Calculated properties

## wurtzite GaN (space group P6$_{3}$mc), Al$_\text{Ga}$–V$_\text{Ga}$ complex, charge -2, spin 1/2, about C1 symmetry, nucleus: N with 4 Ga at 1.95 to 1.97 Å, 2.97 Å from the atom with the most spin
DD-PBE0 on HSE06 geometries results
isotropic ¹⁴N hfcc: 4.71 MHz
axial part b of the ¹⁴N hyperfine interaction (A∥ = a$_{iso}$ + 2b): 2.04 MHz
quadrupolar coupling constant C$_{Q}$ for nitrogen-14: -0.08 MHz
net spin within the atom's Voronoi cell: 0.036 electrons

## gaseous H2S2, name: disulfane
r2SCAN-D4//ωB97X-D3(BJ) results
remark: not checked against measurements
negative-ion vertical detachment energy: 2.32 eV

## adsorbed SiF$_{4}$ on θ-phase TaN(0001) with every next-layer N site taken by NH, 1.12 intact molecules per nm²
rev-vdW-DF2 results
remark: not checked against measurements; an idealized termination
E$_{ad}$ (negative values indicate attraction to the surface): -0.19 eV

## amorphous La$_{2}$O$_{3}$ with one added Cu atom, average of the lowest-energy sites of the cells
DD-PBE0 on r2SCAN geometries results
remark: not checked against measurements; a learned potential made the glass; a charge between them is left out, as it didn't stay on the guest
transition level ε(+/-) measured from the VBM: 3.91 eV

## single gas-phase pair of neutral Ca and Au atoms, lowest unrestricted SCF solution located
scalar-relativistic PBE0 results
remark: unlike r2SCAN's
N$_{α}$ − N$_{β}$ at R = 0.45 Å: 3

## gas-phase reaction Y(NMe2)3 → YH(NMe2)2 + MeN=CH2
ωB97M(2)//PBE0-D3(BJ) results
remark: not checked against measurements
298 K reaction enthalpy: 187.6 kJ/mol

## bare Ir(111) surface, intact adsorbed HfCp(NMe2)3, surface concentration Γ = 0.98 nm⁻²
r2SCAN on r2SCAN+rVV10 geometries results
work function (WF) of the surface with the adsorbed species: 3.32 eV

## free-standing (0001) film of 4 cation layers cut from hexagonal (P-3m1) La2O3, indexed using lattice parameters 3.9, 3.9 and 6.1 Å, 2×2 simulation cell, 5 H$_{2}$O per 53 Å² added to each of the two surfaces
r2SCAN on r2SCAN+rVV10 geometries results
remark: not checked against measurements; the film left that phase as it relaxed, and what it became depends on the search; the phase may yet survive in DFT; sensitive to the arrangement of H
abs(E$_{vac}$(top face) − E$_{vac}$(bottom face)): 0.01 eV